DFT results

Zr4CuHg (P4/mmm); SevenNet-l3i5 (machine-learned potential) (remark: without LO-TO splitting); highest optical phonon frequency at Γ: 170 cm-1
MgZnSi$_2$N$_4$ (Pc, no. 7), neutral Zn on the Mg site (ZnMg), 32 atoms per supercell, pure elements as reference; DFT (PBEsol); ΔE$_f$: 1.56 eV